We ran r²SCAN+rVV10 on the reaction C=C + HF → C(F)-CH of one molecule with one C=C bond in amorphous carbon hydrogenated to 36 at.% H (model composition C96H54) (at one 1.35 Å bond picked for a low transition state, with the attacked C bonded to 3 C, and the double bond's other C to 3 C at angles of 109° and 115° to the bond, in the product) (remark: the glass is a bond-switching model) and found that its Bader charge of the attacked C is 0.40 e, its Bader charge of the double bond's other C is -0.01 e, its Bader charge of the molecule's F is -0.64 e and its Bader charge of the transferred H is 0.04 e.